| crystal | space group | case | functional | remark | result |
|---|---|---|---|---|---|
| beta-LiAl | Fd-3m | +2.25% biaxial strain in the (110) plane | PBEsol | - | electron-phonon coupling constant λ 0.307; electronic mean free path at room temperature 11.20 nm |
| tetragonal Cs₅AuI₄ | I4/mmm, no. 139 | - | HSE06 | - | calculated bandgap energy 3.4 eV |
| rhombohedral RbYIn₂F₆ | R3, no. 146 | under an applied pressure of 1.5 GPa | r2SCAN | - | calculated bandgap energy 3.6 eV |
| tetragonal V₂PdGa | P4/mmm, no. 123 | - | r2SCAN | - | basal-plane ρλ 6.336 10⁻¹⁶ Ω m²; product of resistivity and electron mean free path along the c direction 11.83 10⁻¹⁶ Ω m² |
| CuAl3As2Se2 | P-4m2 | - | HISS | - | calculated bandgap energy 2.4 eV |
| YTlSe2 | P63/mmc | - | r2SCAN | without LO-TO splitting | top zone-centre optical mode 230 cm-1 |
| Mg3GaN | Pm-3m | - | r2SCAN+rVV10 | - | E_f -0.5 eV/atom |
| tetragonal TaCuGe₂ | P4/mmm, no. 123 | - | r2SCAN | - | average DOS within approximately ±0.2 eV of the Fermi level 0.498 states/eV per atom; average Fermi velocity 5.892 10⁵ m/s |